Simulation summary

* a-InGaZnO₄ cooled at a rate of 270 × 10¹² K/s, In atom (neighbours O at 2.09, 2.11, 2.11, 2.14 and 2.21 Å; nearest metal Ga at 3.12 Å; 4.6 Å from the defect) at an O vacancy holding one H (charge 0; as H on metal; the missing O was bonded to 2 In and 1 Ga; nearest metals Ga at 1.9 Å, In at 2.3 Å, Zn at 2.7 Å, In at 2.7 Å and In at 3.6 Å): r2SCAN (remark: not checked against measurements; a learned potential made the glass; it may ionize in a larger cell; this method's Ga and In couplings were 30 to 70% too small in two measured radicals; the isotropic part lacks core polarization; this form is never the stable one in HSE06) A_iso(¹¹⁵In) 124 MHz, weakest principal hyperfine coupling to the indium-115 nucleus 122 MHz, principal ¹¹⁵In hyperfine coupling constant of intermediate magnitude 122 MHz, principal value of A(¹¹⁵In) with the largest magnitude 127 MHz